Simulation summary

crystal, symmetry, method, remark, energy of mixing from PtSiS3 and PtSiO3 in the C2/m structure [meV/atom]
Pt2Si2S5O, Cm, r2SCAN+rVV10, doubtful: the cell and its end members may not have kept one structure, 2.800